DFT results

Task: estimate the r2SCAN, from the Fermi surface result for tetragonal Al2BaSi2 [I4/mmm, no. 139].
Answer: mean plasma frequency 2.92 eV

Task: estimate the r²SCAN result for CsCl-type HfOs.
Answer: magnetic moment 0.00 μB/atom

Q: What does RPA, on RPBE's structures give for hexagonal B2Ir3Sc(10-10) [P6/mmm, no. 191]?
A: The adsorption energy of H in the RPA is -0.92 eV.

Q: What does HSE06 give for trigonal As2CaMg2 [P-3m1, no. 164]?
A: The computed least direct gap is 2.42 eV and the computed band gap with spin-orbit coupling is 1.84 eV.

Q: What does r²SCAN give for tetragonal Fe3Ni2(1 0 5) [P4/mmm, no. 123]?
A: The work function is 4.88 eV.

Q: What does HSE06 give for MgTiN2 [R32]?
A: The computed band gap is 1.48 eV.

Task: estimate the r²SCAN result for monoclinic Na2Mg2C12O12·2H2O [P21/c, no. 14].
Answer: bulk modulus 47 GPa

Task: estimate the r2SCAN+rVV10 result for Y4SiS3 [I4/mmm].
Answer: shear modulus 61 GPa and Young's modulus 149 GPa

Task: estimate the HSE06 result for monoclinic potassium trifluoromethanolate [P21/c, no. 14].
Answer: computed band gap 8.83 eV

Task: estimate the r²SCAN result for Se4Y2Zn spinel.
Answer: energy of the cheapest swap of two unlike atoms 1.44 eV

Task: estimate the r2SCAN+rVV10 result for Bi4Cu4Se9 [Pnma].
Answer: elongation of the equilibrium shape 1.171, share of the equilibrium shape on its main form of face 36 % and mean surface energy of the equilibrium shape 0.48 J/m²

Q: What does an optimally tuned hybrid (PBE-based) give for orthorhombic lithium metagallate [Pna21, no. 33]?
A: The tuned share of exact exchange at short range is 30.3 % and the spread of the Wannier function that it's tuned on is 0.95 Å².